First-principles data

| crystal | case | method | remark | ⟨q_Bader⟩, added H, CN_O = 1 [e] | average H–O bond length of added H bonded to 1 O [angstrom] |
|---|---|---|---|---|---|
| amorphous HfO2 surface with an initial OH density of 6.7 nm⁻², after uptake of 1.7 HF nm⁻² | 1.20 nm² slab cell | r²SCAN+rVV10 | a rebuilt layer, which a real surface needn't reach; one patch of a glass that a learned potential made | 0.62 | 0.974 |